DFT results

DFT (r2SCAN) run on Dy3SnC [Pm-3m], (111) surface, ending in C over Dy3Sn finished: workfunction = 4.2 eV
r2SCAN on a learned potential's paths run on rhombohedral perovskite LaGaO₃, oxygen diffusion via vacancies, ion charge: -2, path: the easiest finished: migration barrier = 0.37 eV
r2SCAN+rVV10 with HSE06 band edges run on In7AlP8 [F-43m], Al on In's site, site 4a at 0 0 0, in the growth that favours it most finished: formation energy with the Fermi level at midgap = -0.06 eV
DD-RSH-CAM run on monoclinic Rb₂Bi₂(SeO₃)₃F₂ [Cm], lead dopant on a bismuth site, site 2a at 0.71 0 0.18 finished: (1−/1+) level relative to the valence band maximum = 1.92 eV, (1−/1+) level's depth below the conduction band minimum = 4.02 eV
DFT (r2SCAN) run on chalcopyrite MgSiP₂, self-trapped electron polaron (remark: no self-trapped carrier was found) finished: polaron stabilization energy = 0.00 eV
DFT (r2SCAN) run on orthorhombic Sc₃Ni₄Si₄ [Immm], (121) slab, Ni-terminated, with Si beneath finished: mean of the two principal surface stresses (tension positive) = 0.4 N/m
r2SCAN+rVV10 run on rhombohedral MgZnTe₂ [R3m], (011̄8) slab, MgZnTe₂-terminated, with MgZnTe₂ beneath, from the bulk band edges finished: EA = 3.8 eV
DFT (r2SCAN) run on ThGeO4 [I41/amd], (100) surface, ending in O over ThGeO2, from the bulk band edges finished: EA = 2.9 eV
r2SCAN with HSE06 band edges run on monoclinic Zn₃SeS₂ [Cc], zinc monovacancy, site 4a at 0.02 0.24 0.5 finished: luminescence band width at room temperature for capture of an electron by the defect with charge -1 = 0.38 eV
DFT (r2SCAN) run on CaAl2As2O7 [R32], (10-11) surface, ending in half a plane of Ca over O finished: γ_surf = 1.0 J/m²
hybrid DFT (HSE06) run on corundum (Al₂O₃), zirconium dopant on an aluminum site (remark: shallow levels aren't counted) finished: highest stable q = 1 e, most negative stable charge state = -1 e
RPA+ on r2SCAN's orbitals run on SiC, diffusion of interstitial calcium, 4H, 2+ charge state (remark: this method missed its lab check) finished: (0 0 1) in-plane migration barrier = 2.86 eV